Simulation summary

compound; system; functional; remark; ionization potential (IP) [eV]
WMoO6; sheet; r²SCAN; doubtful; 9.18
GeSb2S4; two-dimensional (2D) nanosheet, in-plane ε_xx = ε_yy = -1%; rev-vdW-DF2; doubtful; 6.12
ZrSSe; sheet; optB86b-vdW; doubtful; 5.97
CdZnBr4; two-dimensional (2D) nanosheet; PBEsol+D3(BJ); -; 6.85
Hf4SnPtS12; two-dimensional (2D) nanosheet; HSEsol; -; 6.92
BiCl3; two-dimensional (2D) nanosheet, in-plane ε_xx = ε_yy = +2.4%; PBEsol; -; 7.71
GeSb2Te4; two-dimensional (2D) nanosheet; RPBE; -; 4.68
NbMoS4; two-dimensional (2D) nanosheet; SCAN; -; 6.11